{"formula": "the reaction cyclo[C(CH2CH3)(O)CHCHCHCH]* → CH3CH2C(O)CHCHCHCH* on Mo(110)", "xc": "r²SCAN+rVV10//rev-vdW-DF2", "remark": "not checked against measurements", "reaction energy with each species adsorbed separately [eV]": -0.57}